Relaxed structures from a DFT study of these cases:
- an O vacancy with added F near the interface of orthorhombic HfO2(100) on amorphous SiO2
- an O vacancy near the interface of orthorhombic HfO2(100) on amorphous SiO2

They can include metastable forms and reference structures, such as a clean host or a free molecule. Learned potentials proposed many of the starting structures, and made any amorphous part.

A periodic cell (FHf50O174Si37, net moment 1 μB), relaxed in r2SCAN:
262
Lattice="11.2608 0 0 0.0512 11.2991 0 0 0 25.829" pbc="T T T"
O 9.644 7.991 0.024
O 6.717 1.084 0.107
O 11.176 10.22 0.061
O 2.864 6.006 0.152
O 4.941 7.637 0.22
O 9.274 1.918 0.293
O 0.341 6.77 0.321
O 7.236 8.849 0.265
O 4.84 4.133 0.424
O 2.468 10.928 0.44
Hf 2.41 1.853 0.939
Hf 1.082 4.949 0.92
Hf 9.068 4.134 0.951
Hf 3.56 9.289 1.092
Hf 11.252 8.572 1.211
Hf 6.804 10.703 1.236
Hf 4.613 5.87 1.284
Hf 10.422 0.618 1.435
Hf 5.881 2.793 1.351
Hf 8.19 7.389 1.408
O 8.752 10.708 1.742
O 4.226 1.593 1.779
O 10.862 3.695 1.831
O 6.551 6.176 1.867
O 1.86 8.425 1.893
O 7.673 3.326 2.417
O 2.018 3.408 2.412
O 5.321 10.06 2.389
O 0.95 1.099 2.454
O 8.858 5.594 2.571
O 4.157 7.883 2.645
O 9.885 7.906 2.566
O 6.47 1.022 2.705
O 3.224 5.576 2.669
O 10.99 10.199 2.682
O 0.72 6.117 2.946
O 5.291 3.983 3.036
O 7.476 8.623 3.001
O 9.765 1.624 3.115
O 3.023 10.669 3.054
Hf 4.597 0.52 3.6
Hf 0.263 2.847 3.602
Hf 7.028 5.101 3.641
Hf 2.415 7.303 3.613
Hf 9.233 9.666 3.714
Hf 7.917 1.816 4.01
Hf 3.417 4.062 4.014
Hf 10.267 6.282 4.014
Hf 5.63 8.564 3.961
Hf 1.259 10.844 3.981
O 3.467 1.961 4.453
O 10.29 4.217 4.512
O 5.793 6.498 4.476
O 1.234 8.748 4.5
O 8.05 11.058 4.519
O 0.495 1.296 5.024
O 5.037 10.322 5.016
O 7.261 3.561 5.051
O 2.726 5.81 5.117
O 9.52 8.081 5.051
O 1.661 3.543 5.209
O 8.426 5.809 5.198
O 3.914 8.056 5.24
O 6.133 1.302 5.291
O 10.662 10.346 5.252
O 4.64 4.249 5.723
O 0.155 6.507 5.734
O 6.906 8.793 5.689
O 2.432 11.046 5.736
O 9.108 2.018 5.761
Hf 2.281 1.8 6.268
Hf 9.059 4.075 6.28
Hf 4.542 6.329 6.267
Hf 0.062 8.605 6.258
Hf 6.81 10.862 6.267
Hf 10.314 0.634 6.603
Hf 5.824 2.871 6.649
Hf 8.075 7.401 6.582
Hf 3.624 9.643 6.604
Hf 1.348 5.116 6.654
O 6.386 6.198 7.103
O 1.901 8.509 7.126
O 8.63 10.781 7.149
O 4.097 1.73 7.177
O 10.885 3.948 7.163
O 0.823 1.136 7.601
O 9.853 7.931 7.629
O 5.381 10.204 7.638
O 7.598 3.426 7.703
O 3.137 5.638 7.686
O 8.74 5.661 7.817
O 4.254 7.941 7.838
O 10.99 10.175 7.804
O 6.487 1.154 7.932
O 1.972 3.376 7.917
O 7.485 8.517 8.332
O 9.727 1.731 8.424
O 5.224 3.927 8.425
O 0.753 6.232 8.35
O 3.053 10.766 8.378
Hf 4.709 0.642 8.938
Hf 0.171 2.872 8.936
Hf 6.909 5.2 8.893
Hf 2.487 7.404 8.864
Hf 9.172 9.705 8.857
Hf 1.204 10.793 9.144
Hf 10.155 6.403 9.167
Hf 7.884 1.917 9.323
Hf 3.401 4.025 9.336
Hf 5.664 8.669 9.275
O 1.19 8.732 9.644
O 5.65 6.566 9.672
O 10.264 4.327 9.818
O 8.181 11.204 9.906
O 3.483 1.942 9.973
O 0.586 1.222 10.129
O 2.697 5.814 10.243
O 9.546 8.141 10.214
O 5.121 10.431 10.228
O 10.638 10.346 10.333
O 7.258 3.703 10.39
O 8.36 5.954 10.372
O 3.848 8.169 10.513
O 6.129 1.456 10.579
O 1.574 3.53 10.614
O 6.948 8.911 10.95
O 4.609 4.285 11.045
O 11.233 6.538 11.017
O 9.092 2.195 11.135
O 2.226 10.816 11.114
Hf 4.42 6.383 11.426
Hf 0.11 8.639 11.417
Hf 2.148 1.559 11.511
Hf 9 4.258 11.471
Hf 6.709 10.925 11.622
Hf 9.977 0.429 11.662
Hf 1.21 5.254 11.841
Hf 8.191 7.539 11.821
Hf 5.881 3.039 12.076
O 6.341 6.34 12.135
O 1.799 8.197 12.278
Hf 3.319 9.472 12.291
O 10.796 3.97 12.525
O 8.451 11.028 12.528
O 0.268 1.486 12.664
O 2.985 5.791 12.817
O 3.469 0.998 12.93
O 9.845 8.181 12.865
O 10.991 10.292 12.897
O 8.748 5.791 12.951
O 5.164 10.339 13.037
O 6.092 1.25 13.081
O 4.582 7.719 13.148
O 7.449 3.781 13.193
O 1.905 3.269 13.251
Si 0.288 2.888 13.451
O 7.262 8.24 13.536
O 4.545 3.402 13.574
Si 6.066 7.203 13.552
Si 4.793 0.497 13.733
O 0.78 5.817 13.774
Si 10.299 9.29 13.985
Si 7.78 5.136 14.102
O 2.688 9.843 14.157
Si 2.262 6.098 14.318
Si 3.171 3.492 14.377
O 6.441 5.973 14.588
O 0.281 8.703 14.822
O 11.095 2.767 14.955
O 9.165 9.716 15.059
O 2.897 4.869 15.165
O 2.526 7.421 15.174
Si 1.861 8.902 15.163
O 4.777 0.65 15.359
O 8.675 4.982 15.438
O 2.867 2.331 15.476
O 0.448 0.353 15.986
Si 4.134 1.801 16.33
Si 11.076 1.812 16.256
O 9.222 7.457 16.369
O 5.084 3.131 16.471
O 9.528 1.533 16.62
O 10.985 5.391 16.556
Si 9.406 5.87 16.592
Si 9.106 9.064 16.558
O 1.791 9.506 16.684
Si 0.575 10.474 17.128
O 7.528 3.015 17.248
O 10.395 9.71 17.331
O 7.706 9.34 17.372
O 0.526 2.614 17.467
Si 6.084 3.577 17.658
O 3.768 1.347 17.849
Si 8.637 2.047 17.854
O 6.237 5.161 17.972
O 8.84 5.489 18.057
O 0.905 11.27 18.505
O 7.942 0.804 18.606
Si 7.072 8.921 18.831
O 9.597 2.85 18.892
Si 11.182 3.144 18.86
Si 7.466 5.787 18.864
O 5.6 2.808 18.995
O 0.32 4.669 19.13
O 7.397 7.369 19.059
O 5.467 9.028 19.158
Si 4.358 1.82 19.304
O 1.444 6.93 19.672
O 7.811 9.847 19.938
Si 8.399 0.027 19.951
O 0.463 9.257 19.958
Si 0.308 10.851 19.952
O 10.037 11.26 20.029
O 4.883 0.542 20.121
F 0.55 2.362 20.074
O 7.453 5.096 20.319
Si 1.077 5.49 20.284
O 3.371 2.567 20.355
O 3.082 8.866 20.416
Si 1.576 8.275 20.549
Si 4.697 8.81 20.588
O 2.465 4.887 20.792
O 5.008 4.444 21.12
O 1.021 0.16 21.209
O 7.947 0.883 21.22
O 5.143 7.43 21.311
Si 3.536 3.854 21.356
Si 6.537 4.65 21.575
O 0.132 5.633 21.596
Si 4.762 0.178 21.706
O 5.152 9.91 21.692
O 7.169 3.28 22.128
O 1.099 8.002 22.082
O 3.319 0.421 22.317
Si 7.242 1.702 22.383
Si 1.746 0.566 22.562
O 5.771 1.074 22.592
O 6.492 5.772 22.75
Si 0.448 6.684 22.795
Si 5.449 7.01 22.852
O 3.362 3.647 22.963
O 1.412 2.058 23.109
O 4.081 6.668 23.628
O 8.13 1.506 23.728
O 10.357 6.815 23.665
O 6.168 8.197 23.719
O 1.341 10.815 23.713
O 1.605 6.225 23.814
Si 2.51 2.82 24.078
Si 2.815 6.95 24.635
O 3.325 1.736 24.94
O 2.66 8.476 25.149
Si 7.913 1.948 25.24
Si 10.141 6.451 25.246
Si 5.866 8.671 25.217
Si 1.176 11.05 25.276
O 1.859 3.571 25.429
O 10.626 4.793 25.485
O 7.407 3.439 25.619
O 5.193 10.097 25.598
O 0.598 1.225 25.757
O 8.593 5.903 25.793

A periodic cell (FHf50O174Si37, charge +1), relaxed in r2SCAN:
262
Lattice="11.2608 0 0 0.0512 11.2991 0 0 0 25.829" pbc="T T T"
O 11.146 10.236 0.037
O 6.685 1.095 0.139
O 2.877 6.015 0.101
O 4.923 7.667 0.239
O 9.254 1.9 0.279
O 0.359 6.765 0.294
O 7.244 8.857 0.304
O 2.446 10.932 0.344
O 4.856 4.167 0.405
Hf 9.07 4.102 0.938
Hf 2.381 1.84 0.969
Hf 1.097 4.968 0.982
Hf 3.559 9.33 1.112
Hf 11.252 8.576 1.17
Hf 6.798 10.712 1.25
Hf 5.865 2.797 1.333
Hf 4.611 5.892 1.285
Hf 10.408 0.617 1.428
Hf 8.201 7.368 1.389
O 4.211 1.602 1.791
O 10.867 3.68 1.833
O 8.743 10.711 1.751
O 6.554 6.182 1.853
O 1.858 8.424 1.867
O 0.935 1.082 2.448
O 7.654 3.319 2.403
O 2.006 3.377 2.443
O 5.316 10.047 2.394
O 9.89 7.9 2.53
O 3.155 5.558 2.603
O 8.856 5.579 2.563
O 6.449 1.02 2.719
O 4.146 7.869 2.655
O 10.989 10.186 2.663
O 0.7 6.112 2.929
O 5.271 4.017 3.012
O 7.484 8.597 3.01
O 3.01 10.667 2.993
O 9.753 1.621 3.111
Hf 4.59 0.514 3.606
Hf 0.245 2.837 3.615
Hf 7.027 5.095 3.629
Hf 2.408 7.295 3.609
Hf 9.229 9.656 3.7
Hf 7.907 1.808 4.01
Hf 3.409 4.058 3.996
Hf 10.251 6.279 4.008
Hf 5.637 8.549 3.963
Hf 1.25 10.833 3.97
O 3.473 1.962 4.452
O 10.285 4.218 4.511
O 5.787 6.487 4.468
O 1.238 8.743 4.486
O 8.049 11.048 4.518
O 0.494 1.28 5.014
O 7.254 3.555 5.039
O 9.52 8.072 5.037
O 5.034 10.311 5.012
O 2.73 5.798 5.085
O 1.656 3.534 5.209
O 8.419 5.806 5.195
O 3.912 8.045 5.246
O 10.664 10.336 5.242
O 6.132 1.292 5.299
O 4.635 4.24 5.714
O 0.164 6.505 5.716
O 6.901 8.784 5.694
O 2.449 11.039 5.705
O 9.108 2.015 5.754
Hf 2.284 1.793 6.264
Hf 9.051 4.07 6.279
Hf 4.543 6.315 6.262
Hf 0.056 8.597 6.25
Hf 6.809 10.853 6.268
Hf 10.309 0.626 6.596
Hf 5.817 2.866 6.649
Hf 1.343 5.106 6.641
Hf 8.072 7.392 6.582
Hf 3.627 9.636 6.603
O 6.382 6.197 7.102
O 1.894 8.515 7.125
O 4.097 1.724 7.18
O 10.88 3.95 7.155
O 8.626 10.776 7.152
O 0.82 1.124 7.579
O 9.85 7.924 7.622
O 5.384 10.196 7.647
O 7.593 3.421 7.698
O 3.128 5.637 7.667
O 8.733 5.657 7.816
O 4.249 7.938 7.847
O 10.985 10.164 7.798
O 6.486 1.147 7.943
O 1.97 3.37 7.911
O 0.75 6.229 8.338
O 7.483 8.515 8.342
O 9.724 1.726 8.419
O 5.221 3.933 8.416
O 3.056 10.768 8.365
Hf 4.711 0.633 8.943
Hf 0.167 2.872 8.928
Hf 6.903 5.192 8.893
Hf 2.484 7.388 8.857
Hf 9.172 9.701 8.855
Hf 1.206 10.789 9.126
Hf 10.157 6.39 9.164
Hf 7.883 1.913 9.327
Hf 3.4 4.015 9.336
Hf 5.662 8.664 9.281
O 5.655 6.571 9.677
O 1.2 8.724 9.651
O 10.257 4.325 9.809
O 8.2 11.199 9.93
O 3.498 1.944 9.968
O 0.606 1.218 10.092
O 2.705 5.809 10.238
O 9.546 8.134 10.213
O 10.646 10.341 10.328
O 5.101 10.422 10.256
O 7.254 3.695 10.385
O 8.361 5.946 10.374
O 3.844 8.165 10.529
O 6.138 1.443 10.598
O 1.581 3.525 10.604
O 4.616 4.284 11.042
O 11.253 6.544 11.004
O 6.947 8.908 10.967
O 9.09 2.19 11.137
O 2.23 10.812 11.088
Hf 4.426 6.372 11.432
Hf 0.094 8.644 11.41
Hf 2.15 1.552 11.495
Hf 8.988 4.255 11.477
Hf 6.698 10.926 11.65
Hf 9.952 0.416 11.653
Hf 1.212 5.246 11.837
Hf 8.194 7.517 11.815
Hf 5.879 3.035 12.098
O 6.346 6.323 12.144
O 1.815 8.226 12.273
Hf 3.357 9.503 12.253
O 10.802 3.979 12.48
O 0.276 1.47 12.596
O 8.438 11.03 12.556
O 2.98 5.804 12.819
O 3.457 0.955 12.919
O 9.848 8.152 12.857
O 10.962 10.271 12.897
O 8.751 5.779 12.965
O 6.066 1.248 13.109
O 5.168 10.328 13.067
O 7.45 3.777 13.202
O 4.592 7.707 13.159
O 1.869 3.272 13.25
Si 0.25 2.863 13.4
O 7.257 8.242 13.527
O 4.512 3.407 13.555
Si 6.071 7.183 13.562
Si 4.772 0.486 13.766
O 0.776 5.856 13.76
Si 10.29 9.254 13.992
Si 7.811 5.116 14.141
O 2.663 9.821 14.126
Si 2.257 6.117 14.32
Si 3.144 3.491 14.371
O 6.476 5.978 14.608
O 10.888 2.683 14.826
O 0.287 8.687 14.817
O 9.153 9.613 15.076
O 2.867 4.87 15.161
O 2.513 7.432 15.204
Si 1.849 8.919 15.187
O 4.705 0.609 15.389
O 2.839 2.306 15.424
O 8.704 4.954 15.469
O 0.304 0.333 15.925
Si 11.028 1.833 16.205
Si 4.048 1.771 16.357
O 9.372 7.362 16.434
O 5.031 3.061 16.526
Si 9.13 8.967 16.58
Si 9.402 5.769 16.701
O 1.759 9.6 16.678
O 9.564 1.699 16.821
O 10.885 5.157 16.958
O 0.743 2.759 17.123
Si 0.489 10.523 17.126
O 7.489 2.871 17.265
O 7.709 9.241 17.342
O 10.387 9.654 17.358
Si 6.058 3.405 17.742
O 3.55 1.341 17.85
Si 0.032 3.944 17.967
O 8.674 5.452 18.101
Si 8.69 2.248 18.192
O 6.122 4.971 18.177
O 0.64 0.14 18.458
O 10.011 3.196 18.618
O 8.408 0.68 18.671
Si 7.086 8.887 18.82
O 5.5 2.565 19.006
Si 7.34 5.724 18.955
O 7.208 7.308 18.979
O 0.977 4.44 19.152
O 5.516 9.134 19.223
Si 4.145 1.769 19.324
F 8.025 2.815 19.626
O 1.524 6.959 19.657
O 0.834 9.419 19.896
O 7.959 9.713 19.903
Si 0.412 10.954 19.979
O 4.493 0.436 20.148
Si 8.609 11.183 20.061
Si 1.359 5.485 20.294
O 3.277 2.659 20.397
O 10.154 11.05 20.444
O 7.504 5.263 20.488
Si 1.699 8.277 20.574
O 3.235 8.764 20.627
Si 4.846 8.84 20.686
O 2.782 5.138 20.946
O 1.192 0.499 21.065
O 5.197 4.242 21.18
O 7.885 0.68 21.276
Si 3.662 3.888 21.416
O 5.388 7.462 21.354
O 0.282 5.546 21.52
Si 4.707 0.198 21.741
Si 6.672 4.602 21.695
O 5.279 9.975 21.772
O 1.017 7.999 22.031
O 7.406 3.267 22.216
O 5.698 1.266 22.44
Si 7.264 1.67 22.351
O 3.326 0.334 22.532
Si 1.759 0.654 22.553
Si 0.462 6.628 22.723
O 6.493 5.686 22.9
Si 5.546 6.997 22.895
O 3.448 3.697 23.028
O 1.48 2.133 23.159
O 4.11 6.746 23.593
O 10.37 6.704 23.607
O 1.176 10.899 23.629
O 8.053 1.367 23.749
O 1.632 6.232 23.758
O 6.255 8.17 23.783
Si 2.579 2.879 24.119
Si 2.828 6.957 24.579
O 3.402 1.802 24.998
O 2.632 8.469 25.144
Si 7.886 1.922 25.225
Si 10.163 6.412 25.203
Si 5.881 8.678 25.246
Si 1.119 11.078 25.215
O 1.892 3.583 25.483
O 10.657 4.772 25.503
O 7.405 3.425 25.595
O 5.198 10.106 25.607
O 0.584 1.25 25.751
O 8.617 5.873 25.781
O 9.658 7.959 25.801

A periodic cell (FHf50O174Si37, charge +1), relaxed in r2SCAN:
262
Lattice="11.2608 0 0 0.0512 11.2991 0 0 0 25.829" pbc="T T T"
O 9.647 7.996 0.021
O 11.169 10.242 0.046
O 6.71 1.094 0.129
O 2.862 6.02 0.149
O 4.92 7.665 0.233
O 9.271 1.924 0.302
O 0.342 6.782 0.333
O 7.231 8.854 0.277
O 4.852 4.164 0.42
O 2.466 10.948 0.371
Hf 9.07 4.129 0.95
Hf 2.395 1.859 0.962
Hf 1.079 4.976 0.981
Hf 3.565 9.338 1.131
Hf 11.257 8.595 1.198
Hf 6.81 10.709 1.244
Hf 5.876 2.801 1.344
Hf 4.618 5.896 1.291
Hf 10.423 0.625 1.432
Hf 8.195 7.392 1.409
O 8.756 10.709 1.746
O 4.222 1.601 1.784
O 10.864 3.693 1.841
O 6.555 6.188 1.87
O 1.864 8.435 1.892
O 0.952 1.093 2.45
O 7.67 3.326 2.415
O 2.015 3.396 2.439
O 5.33 10.056 2.4
O 3.202 5.569 2.645
O 8.86 5.593 2.571
O 9.897 7.907 2.559
O 6.466 1.024 2.713
O 4.157 7.882 2.659
O 10.997 10.2 2.677
O 0.719 6.111 2.945
O 5.289 3.996 3.03
O 7.486 8.618 3.011
O 3.026 10.667 3.008
O 9.767 1.621 3.118
Hf 4.609 0.519 3.606
Hf 0.259 2.841 3.616
Hf 7.035 5.096 3.639
Hf 2.422 7.297 3.62
Hf 9.241 9.663 3.712
Hf 7.92 1.812 4.012
Hf 3.421 4.058 4.008
Hf 10.263 6.283 4.015
Hf 5.642 8.555 3.97
Hf 1.265 10.839 3.976
O 3.48 1.957 4.453
O 10.294 4.218 4.515
O 5.797 6.491 4.477
O 1.246 8.746 4.497
O 8.057 11.052 4.525
O 0.506 1.283 5.015
O 7.267 3.556 5.049
O 5.042 10.315 5.02
O 2.737 5.8 5.105
O 9.525 8.077 5.051
O 1.667 3.532 5.21
O 8.431 5.806 5.199
O 3.919 8.046 5.247
O 10.673 10.338 5.247
O 6.14 1.293 5.297
O 4.647 4.238 5.721
O 0.17 6.505 5.725
O 6.91 8.784 5.7
O 2.456 11.035 5.714
O 9.118 2.014 5.758
Hf 2.297 1.79 6.266
Hf 9.064 4.069 6.28
Hf 4.554 6.316 6.267
Hf 0.067 8.597 6.255
Hf 6.82 10.854 6.272
Hf 10.318 0.625 6.597
Hf 1.354 5.103 6.644
Hf 8.083 7.391 6.587
Hf 3.639 9.635 6.608
Hf 5.83 2.863 6.651
O 6.396 6.189 7.105
O 1.907 8.512 7.13
O 4.111 1.716 7.185
O 10.893 3.941 7.156
O 8.635 10.771 7.159
O 0.831 1.118 7.575
O 9.863 7.917 7.63
O 7.608 3.413 7.701
O 3.143 5.627 7.674
O 5.4 10.189 7.659
O 8.748 5.651 7.817
O 4.265 7.93 7.842
O 10.994 10.158 7.799
O 6.501 1.138 7.942
O 1.985 3.362 7.908
O 0.764 6.22 8.341
O 7.497 8.506 8.345
O 9.737 1.716 8.422
O 5.236 3.926 8.417
O 3.071 10.762 8.366
Hf 4.727 0.623 8.945
Hf 0.182 2.862 8.925
Hf 6.921 5.183 8.891
Hf 2.498 7.379 8.856
Hf 9.188 9.69 8.857
Hf 1.218 10.779 9.12
Hf 10.171 6.384 9.166
Hf 7.898 1.902 9.326
Hf 3.413 4.008 9.329
Hf 5.676 8.655 9.283
O 1.21 8.712 9.648
O 5.671 6.563 9.674
O 10.272 4.313 9.812
O 8.221 11.188 9.944
O 3.517 1.936 9.969
O 0.629 1.21 10.079
O 2.716 5.796 10.234
O 9.56 8.126 10.219
O 10.664 10.329 10.331
O 5.09 10.408 10.278
O 7.267 3.68 10.381
O 8.376 5.934 10.373
O 3.857 8.15 10.511
O 6.149 1.426 10.589
O 1.595 3.511 10.599
O 4.629 4.272 11.037
O 11.273 6.534 11.003
O 6.957 8.896 10.968
O 9.098 2.172 11.141
O 2.239 10.802 11.072
Hf 4.44 6.359 11.423
Hf 0.117 8.633 11.414
Hf 2.164 1.536 11.485
Hf 9 4.237 11.471
Hf 9.947 0.388 11.658
Hf 6.716 10.911 11.651
Hf 1.224 5.227 11.827
Hf 8.21 7.505 11.816
Hf 5.88 3.016 12.082
O 6.363 6.301 12.138
Hf 3.402 9.509 12.213
O 1.853 8.224 12.251
O 10.812 3.956 12.479
O 0.285 1.44 12.573
O 8.444 11.005 12.577
O 3.003 5.765 12.804
O 3.474 0.913 12.905
O 9.874 8.117 12.857
O 10.961 10.246 12.909
O 8.761 5.755 12.961
O 6.087 1.234 13.098
O 4.611 7.695 13.133
O 5.203 10.312 13.082
O 1.875 3.231 13.242
O 7.447 3.753 13.191
Si 0.258 2.828 13.382
O 7.279 8.211 13.534
O 4.505 3.349 13.552
Si 6.084 7.167 13.552
Si 4.796 0.477 13.762
O 0.799 5.831 13.751
Si 10.325 9.203 14.003
Si 7.804 5.092 14.119
O 2.711 9.803 14.086
Si 2.286 6.074 14.302
Si 3.138 3.443 14.371
O 6.47 5.949 14.597
O 10.896 2.617 14.803
O 0.352 8.64 14.782
Si 1.917 8.872 15.132
O 9.208 9.507 15.127
O 2.875 4.827 15.151
O 2.586 7.392 15.158
O 4.747 0.65 15.384
O 2.804 2.268 15.438
O 8.687 4.914 15.453
O 0.313 0.242 15.922
Si 10.937 1.709 16.142
Si 4.051 1.787 16.352
O 9.583 7.246 16.427
O 4.938 3.157 16.498
O 9.397 1.495 16.567
Si 9.253 8.836 16.623
O 1.862 9.527 16.626
Si 9.414 5.654 16.712
O 10.744 4.767 17.031
Si 0.604 10.431 17.108
O 0.503 2.572 17.217
O 7.385 3.049 17.191
O 7.83 9.057 17.415
O 10.496 9.573 17.381
Si 5.957 3.593 17.68
Si 8.558 2.136 17.79
O 3.663 1.343 17.867
O 6.047 5.168 18.074
O 8.588 5.546 18.073
Si 11.098 3.537 18.378
O 0.964 11.262 18.448
O 7.888 0.931 18.631
O 9.549 3.059 18.661
Si 7.11 8.892 18.89
O 5.506 2.783 19.003
Si 7.287 5.791 18.957
O 0.474 4.881 19.064
O 5.503 9.121 19.188
Si 4.243 1.831 19.325
O 7.263 7.351 19.299
F 0.484 2.644 19.61
O 1.512 7.114 19.733
Si 8.411 0.111 19.92
O 10.003 0.119 19.922
O 7.889 9.902 19.887
Si 0.332 11.027 19.92
O 4.752 0.552 20.147
O 0.483 9.444 20.15
Si 1.165 5.641 20.282
O 3.287 2.612 20.393
O 7.414 5.026 20.363
O 3.112 9.031 20.497
Si 4.73 8.903 20.619
Si 1.611 8.434 20.651
O 2.548 5.022 20.792
O 1.023 0.478 21.124
O 7.944 0.888 21.239
O 5.028 4.381 21.185
O 5.12 7.492 21.325
Si 3.518 3.898 21.376
O 0.174 5.724 21.564
Si 4.732 0.225 21.74
Si 6.542 4.628 21.652
O 5.216 9.978 21.74
O 7.223 3.302 22.248
O 1.15 8.069 22.173
O 3.292 0.429 22.391
Si 7.249 1.708 22.405
Si 1.715 0.665 22.541
O 5.741 1.162 22.58
O 6.474 5.802 22.773
Si 0.463 6.726 22.802
Si 5.443 7.048 22.851
O 3.318 3.736 22.989
O 1.406 2.127 23.171
O 4.072 6.707 23.629
O 10.363 6.821 23.666
O 6.162 8.223 23.733
O 1.247 10.884 23.651
O 8.121 1.442 23.753
O 1.598 6.214 23.824
Si 2.509 2.89 24.108
Si 2.805 6.954 24.624
O 3.366 1.82 24.963
Si 7.91 1.942 25.245
Si 10.147 6.454 25.241
O 2.621 8.473 25.17
Si 5.858 8.688 25.229
Si 1.149 11.08 25.231
O 1.861 3.596 25.483
O 10.639 4.803 25.506
O 7.409 3.439 25.614
O 5.186 10.115 25.618
O 0.595 1.251 25.756
O 8.602 5.905 25.795
